First-principles data

trigonal B2NP (space group P3m1), +3% biaxial strain in the (10-10) plane, other dimensions held by LDA -> strain energy 28.39 meV per atom, average in-plane normal stress (+ tensile, − compressive) 17.03 GPa
trigonal Zn2Cd4SeTe5 (space group P3m1), +3% biaxial strain in the (0001) plane by r²SCAN -> strain energy 13.62 meV per atom, average in-plane normal stress (+ tensile, − compressive) 2.204 GPa